First-principles data

Formula, Symmetry, Theory, ΔE(VB1–VB2) [eV]
Ag2ZrSeS2, C2/m, DFT-r2SCAN, 0.06
HoHS, P6̄m2, DFT-r2SCAN, 1.35
Ba₃ZrSn₂O₉, P3̄m1, DFT-r2SCAN, 0.00
sodium cerate (Na₂CeO₃), C2/m, DFT-r2SCAN, 0.01